Computed values

At the DFT (PBE) level, rhombohedral CdPbSSe in R3m shows a harmonic average of the effective mass of holes over crystal directions of 0.517 mₑ.
According to rSCAN, cubic double perovskite Sr₂GaSbO₆ (remark: doubtful) has a harmonic average of the effective mass of holes over crystal directions of 1.006 mₑ.
According to DFT (PBE), cubic calcium hafnate (at 12 GPa) (remark: doubtful) has a harmonic average of the effective mass of holes over crystal directions of 1.249 mₑ.
According to DFT (PBEsol), rhombohedral Al₄GaN₅ in R3m (-0.8% biaxial strain in the (0001) plane) has a harmonic average of the effective mass of holes over crystal directions of 0.681 mₑ, a strain energy per atom of 2.171 meV per atom and an average in-plane normal stress (+ tensile, − compressive) of -3.982 GPa.
At the DFT (PBE) level, a sheet of GeSSe (on the lattice of SnSSe) shows a harmonic average of the effective mass of holes over crystal directions of 0.447 mₑ.
According to DFT-LDA, trigonal BAl₅N₅P in P3m1 has a harmonic average of the effective mass of holes over crystal directions of 0.398 mₑ.
At the PW91 level, orthorhombic Na₄AgCl₅ in Immm (remark: doubtful) shows a harmonic average of the effective mass of holes over crystal directions of 1.566 mₑ.
At the PBEsol+U level, MgCdZnO3 in Cm (remark: doubtful) shows a harmonic average of the effective mass of holes over crystal directions of 0.666 mₑ.
According to DFT (PBEsol), ScAlN2 in Cm (+3% uniaxial strain along [001]) (remark: doubtful) has a harmonic average of the effective mass of holes over crystal directions of 2.551 mₑ.
At the DFT (PBEsol) level, orthorhombic SiGe in Imm2 shows a harmonic average of the effective mass of holes over crystal directions of 0.149 mₑ.
According to DFT-LDA, monoclinic NbSe₂Br₂ in C2/m has a harmonic average of the effective mass of holes over crystal directions of 1.636 mₑ.
At the r2SCAN meta-GGA level, MgCu2SiSe4 in Pmn21 (-4.5% uniaxial strain along [100], other dimensions held) shows a harmonic average of the effective mass of holes over crystal directions of 0.547 mₑ, a strain energy per atom of 15.33 meV per atom and a uniaxial stress σ (positive in tension) of -4.982 GPa.
At the DFT-LDA level, rhombohedral InGaSe₂ in R3m (remark: doubtful: the gap is so narrow that the bands may be inverted) shows a harmonic average of the effective mass of holes over crystal directions of 0.086 mₑ.
At the LAK level, trigonal La₃YO₆ in P3m1 (-3% uniaxial strain along [1-100]) (remark: doubtful) shows a harmonic average of the effective mass of holes over crystal directions of 1.978 mₑ.
According to GLLB-SC, trigonal PbCdS₂ in P3m1 (at 2 GPa) (remark: doubtful) has a harmonic average of the effective mass of holes over crystal directions of 0.814 mₑ.
According to DFT-LDA, tetragonal BaSrTi₂O₆ (BST50) in P4/mmm (+1% uniaxial strain along [001]) (remark: doubtful) has a harmonic average of the effective mass of holes over crystal directions of 1.141 mₑ.